r2SCAN+rVV10 predicts that CuZn2InSe4 in I-42m has a theoretical density of 5.57 g/cm³ and an E_coh per atom of 3.30 eV per atom.
r2SCAN+rVV10 gives NaB3O5 in Pnma a theoretical density of 2.12 g/cm³ and an E_coh per atom of 6.36 eV per atom. In the lab, (Na2O)0.25(B2O3)0.75 (alloy, amorphous) shows a density of 2.266 g/cm³ (annealed glass, batch composition, Archimedes in kerosene).
r2SCAN+rVV10 predicts that ilmenite silver bismuthate has a theoretical density of 8.41 g/cm³, a decomposition energy ΔEd (compound minus competing phases) of 72 meV/atom, an E_coh per atom of 3.56 eV per atom and a density of states at the Fermi level of 0.17 per eV per atom. When it is measured, the density is 8.18 g/cm³ (ilmenite-type, 296 K, from unit cell, neutron powder diffraction).
r2SCAN+rVV10 predicts that CaPtBi in F-43m has a theoretical density of 9.73 g/cm³, a decomposition energy ΔEd (compound minus competing phases) of 46 meV/atom, an E_coh per atom of 4.44 eV per atom and a density of states at the Fermi level of 0.63 per eV per atom.
vdW-DF3-opt2 gives I4PtTe2Zn2 in P-3m1 a theoretical density of 6.67 g/cm³ and a decomposition energy ΔEd (compound minus competing phases) of 81 meV/atom.
r2SCAN gives C6GaSiSr2 in P-6m2 a theoretical density of 3.79 g/cm³, an E_coh per atom of 5.93 eV per atom and a density of states at the Fermi level of 0.23 per eV per atom.
r2SCAN gives CuLiP in P4/nmm a theoretical density of 4.02 g/cm³, a decomposition energy ΔEd (compound minus competing phases) of 37 meV/atom, an E_coh per atom of 3.41 eV per atom and a density of states at the Fermi level of 0.33 per eV per atom.
r2SCAN gives Nb3Os2Re in P-3m1 a theoretical density of 14.57 g/cm³, a decomposition energy ΔEd (compound minus competing phases) of 41 meV/atom, an E_coh per atom of 7.43 eV per atom and a density of states at the Fermi level of 0.78 per eV per atom.
r2SCAN+rVV10 predicts that YSiBr in P-3m1 has a theoretical density of 4.44 g/cm³, a decomposition energy ΔEd (compound minus competing phases) of 4 meV/atom, an E_coh per atom of 4.92 eV per atom and a density of states at the Fermi level of 0.22 per eV per atom.
r2SCAN gives FeAuSe2 in I-42d a theoretical density of 7.25 g/cm³ and an E_coh per atom of 3.47 eV per atom.
r2SCAN gives MgCo2P2 in I4/mmm a theoretical density of 5.34 g/cm³, a decomposition energy ΔEd (compound minus competing phases) of 24 meV/atom, an E_coh per atom of 4.17 eV per atom and a density of states at the Fermi level of 0.33 per eV per atom.
r2SCAN+rVV10 gives PbSnCl4 in P2/m a theoretical density of 4.29 g/cm³, a decomposition energy ΔEd (compound minus competing phases) of 101 meV/atom and an E_coh per atom of 3.21 eV per atom.
r2SCAN predicts that Sr2MgCd2 in Immm has a theoretical density of 4.35 g/cm³ and an E_coh per atom of 1.76 eV per atom.
r2SCAN gives BPO4 (boron orthophosphate) in P2/c a theoretical density of 3.00 g/cm³, a decomposition energy ΔEd (compound minus competing phases) of 28 meV/atom and an E_coh per atom of 5.94 eV per atom. In the lab, BPO4 (I-4) shows a density of 2.81 g/cm³.
r2SCAN+rVV10 gives CLiSi in P-3m1 a theoretical density of 2.10 g/cm³, a decomposition energy ΔEd (compound minus competing phases) of 118 meV/atom, an E_coh per atom of 4.87 eV per atom and a density of states at the Fermi level of 0.03 per eV per atom.
r2SCAN gives LaRhP in I41md a theoretical density of 7.35 g/cm³, a decomposition energy ΔEd (compound minus competing phases) of -21 meV/atom and a density of states at the Fermi level of 0.53 per eV per atom.